First-principles data

compound  space group  functional  result
(NH4)2Si(NH3)S3·2NH3  P-1  r²SCAN+SOC  r²SCAN bandgap including SOC 4.00 eV
CeAc4N5  I4  r²SCAN  mean Bader atomic volume of cerium 19.6 Å3; mean Bader atomic volume of actinium 23.6 Å3; mean Bader atomic volume of nitrogen 18.0 Å3